Q: What does PBEsol on HSE06 geometries give for F_C-N_C in 4H-silicon carbide (P63mc) (4H polytype, charge -1, spin 1/2, on the hexagonal site of C and the quasi-cubic site of C, about C1 symmetry, nucleus: C with 4 Si at 1.88 to 1.93 Å, 1.93 Å from the atom with the most spin)?
A: The A_iso(¹³C) is 19.5 MHz, the anisotropic ¹³C HFC A_aniso (A∥ = A_iso + 2A_aniso) is 2.59 MHz and the net spin within the atom's Voronoi cell is 0.037 electrons.

Task: estimate the PBEsol on HSE06 geometries result for V_C-H_i in cubic C (carbon) (Fd-3m) (charge -2, spin 1/2, about Cs symmetry, nucleus: C with 1 H at 1.10 Å and 3 C at 1.51 to 1.52 Å, 2.71 Å from the atom with the most spin).
Answer: A_iso(¹³C) -5.31 MHz, anisotropic ¹³C HFC A_aniso (A∥ = A_iso + 2A_aniso) -0.59 MHz and net spin within the atom's Voronoi cell 0.001 electrons